First-principles data

With PBEsol, we obtain for MgW2O6 (P-31m) a density of states within about 0.2 eV of the Fermi level of 0.689 states/eV per atom.

Calculations on Ga2Ru3B2 (Cmmm, orthorhombic) (uniaxial ε_[001] = +3.6%, ε⊥ = 0) with HSE06 yield a calculated band gap of 0.00 eV.

With PBEsol, we obtain for In4HgSb4Te (R3m, rhombohedral) a formation energy of -0.09 eV/atom.

Calculations on PbMg2Cl6 (P-31m, trigonal) with PET-MAD-S 1.6 (machine-learned potential) yield a lowest optical phonon at the zone centre (negative if imaginary) of 47.77 cm⁻¹.

With HSE06, we obtain for Zn5HgSe3Te3 (P3m1) (+4.5% shear strain between [11-20] and [1-100]) a calculated smallest direct gap of 1.047 eV, an energy relative to the unstrained cell of 3.862 meV/atom and a shear stress of 1.012 GPa.

With PET-MAD-S 1.6 (machine-learned potential), we obtain for corundum-type In2O3 (R-3c, rhombohedral) (shear strain of +4.5% between the [1-100] and [11-20] directions) an energy relative to the unstrained cell of 5.628 meV/atom and a shear stress of 3.163 GPa.

Calculations on C9H7P3 (P-1, triclinic) with rVV10 yield a formation energy of 0.20 eV/atom.

Calculations on Ga2Ag7 (P-3m1, trigonal) (uniaxial ε_[0001] = +2%, ε⊥ = 0) with r2SCAN-L yield a density of states within about 0.2 eV of the Fermi level of 0.283 states/eV per atom and a uniaxial stress, positive in tension of 2.427 GPa.

Calculations on TiHfTe4 (C2/m, monoclinic) with r2SCAN+D3(BJ) yield a formation energy of -0.90 eV/atom.

Calculations on Mg6S5Se (C222) with r²SCAN yield a mean electron effective mass of 0.28 m_e.

Calculations on Sb2S3 (R-3c, rhombohedral) (under 1.5 GPa) with PBEsol (remark: doubtful: it relaxed to a cell whose proportions differ from the given one's by over 8%) yield a mean electron effective mass of 0.19 m_e.

With PET-OMAD-S (machine-learned potential), we obtain for CuAsN2 (I-42d, tetragonal) a volume of 11.2 Å³/atom.

With r²SCAN, we obtain for Cu3Au4Ni (Pmmm, orthorhombic) a lattice constant a of 3.465 Å, a lattice constant b of 4.073 Å, a lattice constant c of 8.140 Å, a density of 14.99 g/cm³ and a mean distance to the nearest neighbour of 2.661 Å.

Calculations on Zn6SSe2Te3 (Pm, monoclinic) (biaxial ε∥ = -1.5%, (001) plane) with r2SCAN+rVV10 yield a calculated smallest direct gap of 1.450 eV.

With HSE06, we obtain for Zn5MgS6 (C222, orthorhombic) an onset of strong absorption (10 per μm) of 4.818 eV, a reflectance at 589 nm of 15.55 %, a refractive index at 589 nm of 2.302, an extinction coefficient at 589 nm of 0.000, a refractive index at 193 nm of 3.143 and an extinction coefficient at 193 nm of 0.839.

Calculations on Nb12Li7S24 (P-1, triclinic) with PBEsol yield a density of states within about 0.4 eV of the Fermi level of 0.384 states/eV per atom, a shear modulus (Hill average) of 41.93 GPa, a Young's modulus (Hill average) of 102.2 GPa, a Poisson's ratio (Hill average) of 0.219, a longitudinal speed of sound in a polycrystal of 5.174 km/s and a transverse speed of sound in a polycrystal of 3.104 km/s.